PET-OMAD-S (machine-learned potential) gives Mg3Rh2Cu (space group P4/mmm) a lowest optical phonon at the zone centre (negative if imaginary) of 104.0 cm⁻¹. DFT (PBEsol) predicts that Cu2HgO4 (space group I41/amd) has a bulk modulus of 60 GPa. HSE06 hybrid DFT gives SnBiO2I (space group I4mm) an electron effective mass of 0.26 electron masses. DFT (PBEsol) predicts that Zr2AuZn (space group Cmmm) has a bulk modulus of 125 GPa.